HSE predicts that the La(Zr)-N(O) associate in monoclinic zirconium(IV) oxide (charge +1, spin 1/2, on the O site with 3 Zr at a mean 2.09 Å, about C1 symmetry, nucleus: O with 3 Zr at 2.08 to 2.17 Å, 2.62 Å from the atom with the most spin) has a principal component of A(¹⁷O) with the smallest absolute value of -0.04 MHz, an intermediate-magnitude principal value of the ¹⁷O hyperfine tensor of -0.42 MHz, a ¹⁷O HFC principal value Aii (greatest in magnitude) of -14.9 MHz and a core spin-polarisation contribution to A_iso(¹⁷O) of 3.92 MHz.
r²SCAN-D4/SMD//B3LYP-D4 gives Si–N bond cleavage in water of the SiON model cluster Si(OSiH₃)₂(NH₂)–NHSiH₃ by HF with added HCl (explicit solvation by 3 extra waters, 1 molar etchant in preassociated form, associative channel) (remark: this method missed its lab check) a free energy of the pre-reaction complex with respect to the isolated reactants at 25 °C of -16.4 kJ mol⁻¹, a Gibbs free energy of the first transition state (Si-F bond formation and H transfer) relative to the separated reactants at 25 °C of -5.4 kJ mol⁻¹, a Gibbs energy change from the separated reactants to the first intermediate (adduct) at 25 °C of -40.2 kJ mol⁻¹, a TS2 free energy referenced to the free reactants (H-transfer step, T = 25 °C) of -42.4 kJ mol⁻¹, a Gibbs energy ΔG of the 2nd intermediate (addition complex) relative to the infinitely separated reactants at 25 °C of -48.9 kJ mol⁻¹ and a ΔG‡ for Si-O bond formation via TS3 measured from the separated reactants at 25 °C of -35.7 kJ mol⁻¹.
DD-r²SCAN gives the Ca(Hf)-Fᵢ associate in baddeleyite-type hafnium(IV) oxide (spin magnetic moments of 1 and 0 μB in charge states -2 and -3, respectively, metastable in charge state -2) (remark: one charge is never the lowest (negative U); the host also self-traps holes; such values missed their lab check) a photon energy of vertical emission on hole capture at charge -3, if radiative of 0.79 eV and a vertical excitation energy from the VBM to the defect level, initial charge state -2 of 4.10 eV.
DD-PBE0 on HSE06 geometries gives the F(O)-Y(Hf) associate in HfZrO₄ (hafnium zirconate) (Pc) (polar orthorhombic phase, Hf and Zr in alternate (001) planes, charge -1, spin 1/2, on the O site with 1 Hf and 2 Zr at a mean 2.11 Å, about C1 symmetry, nucleus: Y with 7 O at 2.15 to 3.00 Å and 1 F at 2.32 Å, part of the defect, 3.9 Å from the atom with the most spin) (remark: this charge is never the stable one) an integrated spin magnetization in the atom's Voronoi volume of 0.001 electrons.